compound & symmetry & system & method & result \\
\hline
In2Te2S & Imm2 & - & strained cells' stresses (r2SCAN+rVV10) & longitudinal elastic stiffness given to AMSET 44 GPa \\
Pb2(BO3)Br & P321 & - & r2SCAN with independent particles and HSE06's gap, at 589 nm & Δn at 589 nm (for hν < direct Eg) 0.020; index of refraction at λ = 589 nm (if hν is below the direct bandgap) 2.05 \\
TiSn2O4 & Pbam & non-spin-polarized & r2SCAN+rVV10 & ΔEf -2.3 eV per atom \\
SrNb4O10 & P1 & temperature: 300 & Boltzmann equation in PET-MAD, on a structure that the potential relaxed and DFT didn't & ratio of coherences' conductivity κC to total lattice thermal conductivity at 300 K (Boltzmann equation, machine-learned force field) 11.32 %; fractional four-phonon scattering rate Γ4/Γ_tot of heat-carrying phonons at 300 K from the Boltzmann transport equation (BTE) using an ML interatomic potential 3.9 %; κ-weighted median phonon MFP (MLIP, BTE, 300 K) 27.2 nm; a-axis lattice thermal conductivity at 300 K (BTE, machine-learned potential) 4.53 W/(m·K); lattice contribution to the thermal conductivity along b at 300 K (Boltzmann transport, ML interatomic potential) 4.49 W/(m·K); phonon thermal conductivity along the c axis at 300 K from the BTE with an ML potential 3.13 W/(m·K) \\